{"compound": "bond-breaking step MoOCl4* → MoCl4* + O* on chlorine-precovered molybdenum (321), 7.2 Cl nm⁻²", "system": "slab area 1.11 × 10⁻¹⁴ cm² per cell", "method": "r2SCAN+rVV10//rev-vdW-DF2", "remark": "the same calculation in rev-vdW-DF2 missed its lab check on clean surfaces' barriers; an adsorbed state may be short-lived; it may split as it lands; the layer rearranges into a higher form than its reference, and a lower one may exist; further bonds break past the saddle", "activation barrier from the adsorbed reactant [eV]": 0.00}
{"compound": "Al(CH3)2(ads) → Al(CH3)(ads) + CH3(ads) on Ni2Al3(10-11) with Al termination", "method": "r2SCAN+rVV10//rev-vdW-DF2", "remark": "the same calculation in rev-vdW-DF2 missed its lab check", "activation barrier from the adsorbed reactant [eV]": 0.06}
{"compound": "the reaction Al(Me-amd)(CH3)2* → Al(CH3)2* + Me-amd* on Al/Cu-terminated θ-CuAl2(101)", "system": "Me-amd: N,N'-dimethylacetamidinate", "method": "RPBE//rev-vdW-DF2", "remark": "the reactant is unbound in this method, so this means little", "activation barrier from the adsorbed reactant [eV]": 0.17}
{"compound": "the reaction SiBr3* → SiBr2* + Br* on Mo/Si-terminated tetragonal MoSi2(110)", "method": "rev-vdW-DF2", "remark": "this method missed its lab check", "activation barrier from the adsorbed reactant [eV]": 0.12}
{"compound": "the reaction CH2CH* → CH2* + CH* on Rh(100)", "method": "optB88-vdW//rev-vdW-DF2", "remark": "the same calculation in rev-vdW-DF2 missed its lab check", "activation barrier from the adsorbed reactant [eV]": 1.06}
{"compound": "reaction Ir(cod)(Cp)* → Ir(cod)* + (Cp)* on Ir(100)", "system": "cod: 1,5-cyclooctadiene", "method": "r2SCAN+rVV10//rev-vdW-DF2", "remark": "the same calculation in rev-vdW-DF2 missed its lab check; DFT didn't follow the whole path", "activation barrier from the adsorbed reactant [eV]": 0.21, "energy of the transition state relative to the gas-phase reactant [eV]": -1.99}
{"compound": "reaction AlH3(N(CH3)3)* → AlH3* + N(CH3)3* on Ru(0001) precovered with 1.3 hfac per nm²", "system": "1.59 nm² cell, hfac: hexafluoroacetylacetonate", "method": "RPBE//rev-vdW-DF2", "remark": "it may split as it lands", "activation barrier from the adsorbed reactant [eV]": 2.03}
{"compound": "reaction Co(tmeda)Cl2* → Co(tmeda)Cl* + Cl* on Si-terminated CoSi2(111) precovered with 2.7 N(CH3)2 per nm²", "system": "1.49 nm² cell, tmeda: tetramethylethylenediamine", "method": "rev-vdW-DF2", "remark": "this method missed its lab check on clean surfaces' barriers; a bond is so stretched that an adsorbate may be little more than its pieces; includes a transfer of charge that depends on the cell, and is probably overstated; only an estimate, as no saddle converged", "activation barrier from the adsorbed reactant [eV]": 0.12}
{"compound": "the reaction CH3NH* → CH3* + NH* on Al/Ru-terminated RuAl(110)", "method": "rev-vdW-DF2", "remark": "this method missed its lab check", "activation barrier from the adsorbed reactant [eV]": 1.32}
{"compound": "reaction AlH(N(CH3)2)* → Al(N(CH3)2)* + H* on Al-terminated D023-ZrAl3(110)", "method": "optB88-vdW//rev-vdW-DF2", "remark": "the same calculation in rev-vdW-DF2 missed its lab check", "activation barrier from the adsorbed reactant [eV]": 0.68}
{"compound": "SiCl4* → SiCl3* + Cl* on Ni/Si-terminated NiSi(111) with 1.9 EtCp/nm² preadsorbed", "system": "slab area 1.54 × 10⁻¹⁴ cm² per cell", "method": "r2SCAN+rVV10//rev-vdW-DF2", "remark": "the same calculation in rev-vdW-DF2 missed its lab check on clean surfaces' barriers", "activation barrier from the adsorbed reactant [eV]": 0.61, "energy of the transition state relative to the gas-phase reactant [eV]": 0.14}
{"compound": "MoOBr3(ads) → MoBr3(ads) + O(ads) on Si-terminated Mo5Si3(110)", "method": "RPBE//rev-vdW-DF2", "activation barrier from the adsorbed reactant [eV]": 0.29}
{"compound": "SiH2I2* → SiH2I* + I* on Ru/Si-terminated RuSi(110) (CsCl-type) with 12.3 F per nm² already adsorbed", "system": "slab area 0.97 × 10⁻¹⁴ cm² per cell", "method": "optB88-vdW//rev-vdW-DF2", "remark": "the same calculation in rev-vdW-DF2 missed its lab check on clean surfaces' barriers; the surface itself rearranges; the layer rearranges into a lower form than its reference; an adsorbed state may be short-lived; it may split as it lands; the layer has a lower arrangement that the search missed; counts from the reactant's rearranged layer; the top may be too high, as its layer is in a higher form than the reactant's; may include a further rebuilding of the surface; only an estimate, as no saddle converged; further bonds break past the saddle", "activation barrier from the adsorbed reactant [eV]": 1.59}
{"compound": "Al(C2H5)3Cl* → Al(C2H5)2Cl* + C2H5* on the Al/Cu-terminated η2-CuAl(001) surface, indexed with b < c < a", "method": "optB88-vdW//rev-vdW-DF2", "remark": "the same calculation in rev-vdW-DF2 missed its lab check", "activation barrier from the adsorbed reactant [eV]": 0.49}
{"compound": "breakdown of Co(CH2CCH2)(CO)2 already adsorbed on cobalt (0001) into Co(CH2CCH2)(CO)* and CO*", "method": "rev-vdW-DF2", "remark": "this method missed its lab check; the saddle has no imaginary mode on a rigid slab; an earlier saddle may be higher", "activation barrier from the adsorbed reactant [eV]": 0.07}
{"compound": "Si2H6* → SiH3SiH2* + H* on Br-precovered, Si-terminated tetragonal WSi2(112) (6.4 Br/nm²)", "system": "slab area 1.24 × 10⁻¹⁴ cm² per cell", "method": "RPBE//rev-vdW-DF2", "remark": "the surface itself rearranges; the layer has a lower arrangement that the search missed; the saddle has no imaginary mode on a rigid slab; the saddle is mainly another motion than the bond's breaking; the reactant is unbound in this method, so this means little", "activation barrier from the adsorbed reactant [eV]": 1.77}
{"compound": "Al(CH3)Cl(ads) → Al(CH3)(ads) + Cl(ads) on Al-terminated NiAl(100)", "method": "RPBE//rev-vdW-DF2", "activation barrier from the adsorbed reactant [eV]": 0.09}